First-principles data

GaHgLa (P6$_3$mc) was studied in r²SCAN, where its theoretical density equals 8.95 g/cm³, its energy above the convex hull of competing phases equals 15 meV/atom and its density of states at the Fermi energy equals 0.07 per eV per atom.

Within PBEsol against the same mixture relaxed again, GeO$_4$Ti (I4$_1$md) (compare: mixture) is found to have a ΔE vs. competing-phase mixture (PBEsol) of 52 meV/atom.